Within DFT (r2SCAN), TiPt₉Al₂ (P4/mmm) is found to have a DOS at the Fermi level of 0.54 per eV per atom.